{"compound": "P at the Σ11 STGB (boundary plane (113), tilt axis [1-10]) in fcc Rh", "system": "interstitial solute, areal density 8.35 nm⁻²", "method": "DFT (r2SCAN)", "remark": "the solute changed the boundary's structure", "shortest P-Rh distance [Å]": 2.33, "shortest P-P distance [Å]": 2.69, "Bader charge of the P solute [e]": 0.16, "expansion normal to the boundary, relative to the clean one [Å]": 0.80}